First-principles data

At the DD-PBE0 level, LuScTa2O8 (P2) shows a theoretical direct band gap of 6.066 eV.